Calculated properties

Q: What does RPBE//r²SCAN+rVV10 give for the reaction O-H* + O-GaMe2* → (O)2GaMe* + CH4 (later ligand exchange; following O-H* + GaMe3 → O-GaMe2* + CH4; the grafted Ga is bonded to one O and one OH of the surface) on amorphous SiO2 with 4.1 OH per nm² (1.45 nm² cell) (remark: not checked against measurements; one patch of a glass that a learned potential made)?
A: The reaction energy to the separated products is -0.21 eV, the reaction energy to separated products at the most favorable site found is -0.46 eV, the ΔE_rxn (adsorbed products, before desorption) is -0.33 eV and the E_des of the gaseous product is 0.12 eV.

Q: What does HSE06 (relaxed in HSE06) give for N on O's site in amorphous In-Ga-Zn oxide (In:Ga:Zn = 2:2:1) (at an O site originally bonded to Ga at 1.79 Å, In at 2.10 Å, In at 2.12 Å) (remark: a learned potential made the glass; not checked against measurements, and a related check on crystals missed; one site in one model)?
A: The (+/0) CTL below the CBM is 1.72 eV, the (0/−) CTL below the CBM is 0.55 eV, the (+/−) CTL above the VBM is 1.66 eV, the (+/0) CTL above the VBM is 1.07 eV and the (0/−) CTL above the VBM is 2.24 eV.

Task: estimate the r²SCAN+rVV10//rev-vdW-DF2 result for HI adsorbed on Si-terminated hexagonal MoSi2(10-11) (remark: the same calculation in rev-vdW-DF2 missed its lab check on binding energies; some starts fell apart, so it may be short-lived).
Answer: free energy of adsorption with harmonic vibrational contributions at 200 °C and 10 Pa 0.72 eV, free energy of adsorption with harmonic vibrational contributions at 300 °C and 10 Pa 0.93 eV and free energy of adsorption with harmonic vibrational contributions at 400 °C and 10 Pa 1.14 eV

Task: estimate the HSE06 on r²SCAN geometries result for interstitially incorporated Sb in amorphous Al2O3 (charge 0, mean over cells' lowest sites) (remark: not checked against measurements; a learned potential made the glass).
Answer: solution energy relative to a free Sb atom 1.09 eV